Simulation summary

transition-state theory on ωB97M-V//r²SCAN+rVV10 predicts that the reaction Ru(dmbd)(CO)3 → Ru(dmbd)(CO)2* + CO (Ru(dmbd)(CO)3 = tricarbonyl(2,3-dimethylbutadiene)ruthenium) at a full inhibitor layer of butylphosphonic acid (bound by BuPO3H2 + OH* → PC4H10O3* + H2O; 3.4 per nm²), less one molecule per cell, on amorphous SiO2 with 4.1 OH per nm² (1.45 nm² cell, gas at 10 Pa) (remark: not checked against measurements; from a constrained structure, not a true saddle; one patch of a glass that a learned potential made; the constraint may raise the top; the slab has a lower form; the true top may be higher; with estimated vibrations) has a log10 of the rate constant from the adsorbed state in s⁻¹ at 250 °C of -11.7.